Computed values

CaLa₂CrO₆ (space group R-3), F_O, on 1 of 18 sublattice sites / PBEsol / density of states within about 0.4 eV of the Fermi level: 0.335 states/eV per atom / spin polarisation near the Fermi level: 100 % / net spin moment of the cell: 7 μB / largest spin moment on one atom: 2.003 μB
MgHfBi (space group Fmmm) / PBEsol / density of states within about 0.4 eV of the Fermi level: 0.454 states/eV per atom
CaVB4 (space group P6/mmm), neutral B vacancy, 24-atom cell / PBEsol / density of states within about 0.4 eV of the Fermi level: 0.374 states/eV per atom
Sn₂Si₆C₇Ge (space group R3m), neutral Vac_Sn (site 1 of 2), cell size N_atoms = 48 / SCAN+rVV10 / density of states within about 0.4 eV of the Fermi level: 0.142 states/eV per atom
Au₆CuSn₁₂ (space group R-3) / r2SCAN+rVV10 (remark: doubtful) / density of states within about 0.4 eV of the Fermi level: 0.365 states/eV per atom
K2RuBr6 (space group Fm-3m), neutral Ru-on-Br antisite, 36-atom cell / SCAN+rVV10 / density of states within about 0.4 eV of the Fermi level: 0.312 states/eV per atom / largest spin moment on one atom: 1.149 μB
LaYSbTe (space group R3m), neutral Vac_Y, cell size N_atoms = 28 / PBEsol / density of states within about 0.4 eV of the Fermi level: 0.349 states/eV per atom
PdNF (space group P-1), neutral Vac_F, cell size N_atoms = 36 / r2SCAN (remark: doubtful: it relaxed to a cell whose proportions differ from the given one's by over 8%) / density of states within about 0.4 eV of the Fermi level: 0.254 states/eV per atom
Ti₃Nb₂W₂N₇ (space group P3m1), Hf_W (site 2 of 2), Hf doping level: 25% / rVV10 / density of states within about 0.4 eV of the Fermi level: 0.448 states/eV per atom
SrZn2Al6 (space group P4/mmm), neutral Sr vacancy, 36-atom cell / rev-vdW-DF2 / density of states within about 0.4 eV of the Fermi level: 0.412 states/eV per atom
YSc₄O (space group Cmcm), Ta_Y, on 1 of 4 sublattice sites / PBEsol (remark: doubtful: it relaxed to a cell whose proportions differ from the given one's by over 8%) / density of states within about 0.4 eV of the Fermi level: 1.029 states/eV per atom
WAl₅ (space group P6₃22), Ti_Al (site 1 of 3), on 1 of 40 sublattice sites / r2SCAN+SOC / density of states within about 0.4 eV of the Fermi level: 0.220 states/eV per atom
Ti2Se3 (space group P-31c), neutral Ti vacancy (site 1 of 3), 40-atom cell / r2SCAN / density of states within about 0.4 eV of the Fermi level: 0.558 states/eV per atom
Zr₂Ta₂WC₅ (space group C2/m), Si_C (next to 3 Ta and 3 Zr), on 1 of 15 sublattice sites / vdW-DF2 / density of states within about 0.4 eV of the Fermi level: 0.286 states/eV per atom
Sr₂Pd₆BSi (space group R-3m), Ba_Sr, on 1 of 8 sublattice sites / SOGGA / density of states within about 0.4 eV of the Fermi level: 0.391 states/eV per atom
Pt₇Cu (space group Fm-3m), Zn_Cu, on 1 of 4 sublattice sites / r2SCAN / density of states within about 0.4 eV of the Fermi level: 1.059 states/eV per atom
Y₆As₃TeS₂ (space group C2/m), neutral Vac_Y (next to 3 As, 1 S and 2 Te), cell size N_atoms = 36 / r2SCAN+SOC / density of states within about 0.4 eV of the Fermi level: 0.275 states/eV per atom
MgVRu₂ (space group P4/mmm), neutral Va_V, cell size N_atoms = 32 / r2SCAN / density of states within about 0.4 eV of the Fermi level: 0.801 states/eV per atom
Ti8AlC4 (space group I4/m), neutral Ti vacancy (site 2 of 2), 26-atom cell / HSE12s / density of states within about 0.4 eV of the Fermi level: 0.435 states/eV per atom
Hf₅S₂Se₆Te₂ (space group P3m1) / LDA / density of states within about 0.4 eV of the Fermi level: 0.217 states/eV per atom
YScPd₂ (space group Fm-3m), neutral Vac_Sc, cell size N_atoms = 32 / r2SCAN / density of states within about 0.4 eV of the Fermi level: 0.587 states/eV per atom
TaPd6Bi (space group P4/mmm), neutral Pd vacancy (next to 8 Pd and 4 Ta), 32-atom cell / HSE06 / density of states within about 0.4 eV of the Fermi level: 0.445 states/eV per atom
Ca2Pd3Au (space group R-3m), neutral H interstitial, 24-atom cell / PBEsol / density of states within about 0.4 eV of the Fermi level: 0.431 states/eV per atom
Co₃Ga₂Al (space group P4/mmm), neutral Vac_Al, cell size N_atoms = 24 / PBEsol / density of states within about 0.4 eV of the Fermi level: 0.551 states/eV per atom
ScMnRuSi₂ (space group I-4m2), neutral Mn_Sc, cell size N_atoms = 25 / HSE06 / density of states within about 0.4 eV of the Fermi level: 0.309 states/eV per atom / spin polarisation near the Fermi level: 4.25 % / net spin moment of the cell: 19.01 μB / largest spin moment on one atom: 4.456 μB
D03 triiron silicide, Mn_Fe (next to 4 Fe and 4 Si), Mn doping level: 16.7% / WC / density of states within about 0.4 eV of the Fermi level: 0.925 states/eV per atom / spin polarisation near the Fermi level: 33.20 % / net spin moment of the cell: 7.107 μB / largest spin moment on one atom: 2.329 μB
Ag2GeSbS4 (space group Pmn21) / LDA / density of states within about 0.4 eV of the Fermi level: 0.142 states/eV per atom
Zr₄Co₇Ge₆ (space group Im-3m), Ni_Co (6-fold site), on 1 of 14 sublattice sites / r2SCAN / density of states within about 0.4 eV of the Fermi level: 0.549 states/eV per atom
Mo₂Sb₃ (space group C2/m), Sn_Sb (site 3 of 3), on 1 of 18 sublattice sites / PBEsol (remark: doubtful: the average over energy may be far from the value at the Fermi level itself, and can even change the other way) / density of states within about 0.4 eV of the Fermi level: 0.487 states/eV per atom
SrNiGe₃ (space group I4mm) / vdW-DF-cx / density of states within about 0.4 eV of the Fermi level: 0.339 states/eV per atom
tungsten monoboride (WB) (space group C2/c), Pb_W, on 1 of 14 sublattice sites / HSE06 / density of states within about 0.4 eV of the Fermi level: 0.320 states/eV per atom
ordered ScP₀.₅As₀.₅ (space group P4/mmm), neutral As_P, cell size N_atoms = 32 / PBEsol / density of states within about 0.4 eV of the Fermi level: 0.148 states/eV per atom